Calculated properties

When the reaction O-H* + LaCp3 → O-La(C5H5)2* + CpH (LaCp3 = tris(cyclopentadienyl)lanthanum) at a full inhibitor layer of aniline (bound by aniline + OH* → C6H6N* + H2O; 4.2 per nm²) on amorphous HfO2 film surface with an areal OH density of 6.7/nm² (1.19 nm² of surface per supercell) is calculated with optB88-vdW//r2SCAN+rVV10 (remark: not checked against measurements; a surface atom is drawn up, over an unknown barrier; one patch of a glass that a learned potential made), the ΔEr for forming the adsorbed products from the non-interacting reactants is 0.61 eV and the reaction energy including product desorption, relative to the separated reactants is 1.22 eV.